{"formula": "LiAsN2", "sg": "I-42d", "case": "(110) surface, against: water", "xc": "r²SCAN+rVV10", "remark": "a learned potential puts a cut that couldn't be used 0.29 J/m² lower", "semilocal ionisation potential IP = E_vac − EV [eV]": 6.89, "semilocal electron affinity χ = E_vac − EC [eV]": 2.83}
{"formula": "HgZn₃O₄", "sg": "Pmn2₁", "xc": "HSE06", "calculated minimum direct band gap [eV]": 1.27, "calculated fundamental gap including spin–orbit effects [eV]": 1.25, "mass density [g/cc]": 7.27, "ΔE vs. competing phases [meV/atom]": 55}
{"formula": "YZnWO₅", "sg": "Pbam", "xc": "r²SCAN", "calculated minimum direct band gap [eV]": 1.59}
{"formula": "Ce₂O₂S", "sg": "P-3m1", "xc": "r²SCAN+rVV10", "mass density [g/cc]": 6.08, "ΔE vs. competing phases [meV/atom]": -109, "cohesion energy [eV per atom]": 6.89, "experiment": "density 5990 kg/m³"}
{"formula": "HoGeTe3", "sg": "R-3", "case": "(0001) surface, against: TiO2", "xc": "r²SCAN+rVV10", "remark": "4f levels left out", "semilocal ionisation potential IP = E_vac − EV [eV]": 5.80, "semilocal electron affinity χ = E_vac − EC [eV]": 4.84}
{"formula": "C-type Sc₂O₃(111) surface", "xc": "r²SCAN", "IP [eV]": 6.37}
{"formula": "CaTeO₄", "sg": "Pbcn", "xc": "DD-RSH-CAM with spin-orbit coupling", "calculated band gap [eV]": 6.41}
{"formula": "GdMg₁₁TiSi₁₁O₃₆", "sg": "Pm", "xc": "r²SCAN", "bulk modulus B [GPa]": 213}
{"formula": "KAlTi₂N₄", "sg": "R-3m", "xc": "r²SCAN+rVV10", "atomic volume [Å³/atom]": 10.8}
{"formula": "MnGe2O6", "sg": "P42/mnm", "xc": "r²SCAN+U", "net magnetic moment μ [Bohr magnetons per atom]": 0.33}
{"formula": "CrCo2Pt4", "sg": "C2/m", "xc": "r²SCAN", "shear modulus of elasticity [GPa]": 102, "Young's modulus (Y) [GPa]": 263}
{"formula": "AgVO₄", "sg": "P-1", "xc": "r²SCAN+U", "atomic volume [Å³/atom]": 11.5}
{"formula": "Ca3Pr4C2Br10", "sg": "C2/m", "xc": "r²SCAN+rVV10", "shear modulus of elasticity [GPa]": 11, "Young's modulus (Y) [GPa]": 29}
{"formula": "Ta2NbCo3Si3", "sg": "Amm2", "case": "(102) surface", "xc": "r²SCAN", "E_surf [J m⁻²]": 2.39}
{"formula": "Ru₂Se₃S", "sg": "P2₁", "case": "Hᵢ defect", "xc": "the study of a defect (r²SCAN+rVV10, against HSE06's band edges)", "formation energy of the defect with the Fermi level at mid-gap, under growth conditions that favour it [eV]": 1.12, "E_f(H_i⁺, EF = E_VBM) [eV]": 0.48}
{"formula": "NaCu4Cd7", "sg": "P4/mbm", "case": "(211) surface", "xc": "PBEsol", "E_surf [J m⁻²]": 0.77}